Computed values

Formula  System  Theory  Remark  Defect-induced change in the 2p binding energy of one germanium atom 4.4 Å from the center of the defect (initial-state model, relative to the perfect crystal) [eV]  Defect-induced change in the 2p binding energy of one germanium atom 4.8 Å from the center of the defect (initial-state model, relative to the perfect crystal) [eV]  Defect-induced change in the 2p binding energy of one germanium atom 5.0 Å from the center of the defect (initial-state model, relative to the perfect crystal) [eV]  Defect-induced change in the 2p binding energy of one germanium atom 5.4 Å from the center of the defect (initial-state model, relative to the perfect crystal) [eV]
α-germanium  O_i-Sb_Ge associate, at the measured lattice, charge +1  DFT (r2SCAN)  such values missed their lab check; one k-point can split like atoms by about 0.3 eV  0.25  0.24  0.10  0.15